First-principles data

Within ωB97X-D3(BJ), gaseous PCl2(SMe)⁻ (doublet, anion of: dichloro(methanethiolato)phosphine) is found to have a Hirshfeld spin population on the methanethiolato ligand of 0.17.